DFT results

With r2SCAN+rVV10, we obtain for hexagonal Ge2Sb2Te5 in P-3m1 a shear modulus of 25 GPa and a Young's modulus (Y) of 62 GPa.
Calculations on NaMg2GaTe4 in C2/m with r2SCAN+rVV10 yield a shear modulus of 10 GPa and a Young's modulus (Y) of 27 GPa.
Calculations on Ni26IrPt4AuGe30BSb in Pm with r2SCAN yield a shear modulus of 65 GPa and a Young's modulus (Y) of 169 GPa.
With r2SCAN+U+rVV10, we obtain for CaMnSbO7 in P-3 a shear modulus of 25 GPa and a Young's modulus (Y) of 64 GPa.